ZrTi2PtSi4 in Pm, -1.5% biaxial strain in the (001) plane / DFT-PBE / density of states within about 0.2 eV of the Fermi level 0.539 states/eV per atom
delafossite PdCoO$_2$ in No. 166 / DFT-PBEsol (remark: doubtful) / density of states within about 0.2 eV of the Fermi level 0.188 states/eV per atom / mean Fermi velocity 4.511 10⁵ m/s
CsCl-type CoGa, -3.6% strain along the [110] axis, no transverse cell relaxation / AM05 / density of states within about 0.2 eV of the Fermi level 0.572 states/eV per atom / mean Fermi velocity 2.896 10⁵ m/s / energy relative to the unstrained cell 15.44 meV/atom / uniaxial stress, positive in tension -13.54 GPa
RuIr in P-6m2 / DFT-PBE / density of states within about 0.2 eV of the Fermi level 0.970 states/eV per atom / mean Fermi velocity 5.088 10⁵ m/s
RbFePBr in Cc, +2% uniaxial strain along [001] / DFT (LDA) (remark: doubtful) / density of states within about 0.2 eV of the Fermi level 0.651 states/eV per atom
Zr$_2$AlS$_3$ in No. 164, 0.5 GPa / PBE+rVV10L / density of states within about 0.2 eV of the Fermi level 0.335 states/eV per atom
Pb$_3$Al in No. 187, in the In$_3$Al lattice / DFT-PBE / density of states within about 0.2 eV of the Fermi level 0.519 states/eV per atom / mean Fermi velocity 10.30 10⁵ m/s
PbMoO$_5$ in No. 38, in the SnMoO$_5$ lattice / DFT-PBEsol (remark: doubtful) / density of states within about 0.2 eV of the Fermi level 0.066 states/eV per atom
Ni$_2$AgSn in No. 225 / DFT-PBEsol / density of states within about 0.2 eV of the Fermi level 0.545 states/eV per atom / mean Fermi velocity 6.369 10⁵ m/s / shear modulus (Hill average) 35.25 GPa / Young's modulus (Hill average) 98.45 GPa / elastic constant C11 169.1 GPa / elastic constant C12 153.3 GPa
Hf2ZrTiN4 in C2/m, +4.5% shear strain between [001] and [010] / DFT-r2SCAN / density of states within about 0.2 eV of the Fermi level 0.357 states/eV per atom / energy relative to the unstrained cell 12.12 meV/atom / shear stress 7.622 GPa
FeTe in P63/mmc / DFT-PBE (remark: not the ground state) / density of states within about 0.2 eV of the Fermi level 1.999 states/eV per atom
TiPTe$_3$ in No. 148 / PBE+D3(BJ) / density of states within about 0.2 eV of the Fermi level 0.550 states/eV per atom / spin polarisation near the Fermi level 24.90 % / largest spin moment on one atom 0.746 μB
B2 MgAg in No. 221 / DFT-PBEsol / density of states within about 0.2 eV of the Fermi level 0.279 states/eV per atom / mean Fermi velocity 12.72 10⁵ m/s / shear modulus (Hill average) 31.95 GPa / Young's modulus (Hill average) 83.65 GPa / elastic constant C11 91.09 GPa / elastic constant C12 64.00 GPa; vs experiment: C11 = 84 GPa (B2, single crystal, 298 K), C12 = 59.3 GPa (beta', single crystal, 77 K)
AuCu$_3$InBi in No. 187 / LAK / density of states within about 0.2 eV of the Fermi level 0.274 states/eV per atom
Ir$_2$Co$_5$Ni in No. 12, +1.6% strain along the [100] axis, no transverse cell relaxation / DFT-PBEsol / density of states within about 0.2 eV of the Fermi level 1.265 states/eV per atom / spin polarisation near the Fermi level -34.58 % / largest spin moment on one atom 1.801 μB / energy relative to the unstrained cell 3.910 meV/atom / uniaxial stress, positive in tension 6.889 GPa
Fe$_6$PtNi in No. 123 / SCAN / density of states within about 0.2 eV of the Fermi level 0.615 states/eV per atom / spin polarisation near the Fermi level -61.75 % / largest spin moment on one atom 2.957 μB
PbMoSe$_4$ in No. 156, in the SnMoSe$_4$ lattice / MS2 / density of states within about 0.2 eV of the Fermi level 0.671 states/eV per atom
HfNbS$_4$, 2D slab, biaxial strain ε$_∥$ = +1% / DFT-r2SCAN / density of states within about 0.2 eV of the Fermi level 0.398 states/eV per atom
AuAgAl in R3m, +1.2% shear strain between [0001] and [11-20] / DFT-PBEsol / density of states within about 0.2 eV of the Fermi level 0.251 states/eV per atom / mean Fermi velocity 10.49 10⁵ m/s / energy relative to the unstrained cell 0.259 meV/atom / shear stress 0.454 GPa
HfSnNbSe$_6$ in No. 156 / rev-vdW-DF2 / density of states within about 0.2 eV of the Fermi level 0.306 states/eV per atom
MgAg$_4$Sn in No. 216 / DFT-PBEsol (remark: doubtful) / density of states within about 0.2 eV of the Fermi level 0.181 states/eV per atom
Ti$_3$Hf in No. 194, in the Ti$_3$Al lattice / DFT-PBEsol / density of states within about 0.2 eV of the Fermi level 0.991 states/eV per atom
Sn$_3$Ge$_5$C$_2$ in No. 44, biaxial ε$_∥$ = +3%, (001) plane / revPBE+D3(BJ) (remark: doubtful: the k-mesh, or the interpolation on it, may be too coarse) / density of states within about 0.2 eV of the Fermi level 0.196 states/eV per atom
NiCu in No. 221, 12 GPa / WC (remark: doubtful) / density of states within about 0.2 eV of the Fermi level 1.214 states/eV per atom / spin polarisation near the Fermi level -36.81 %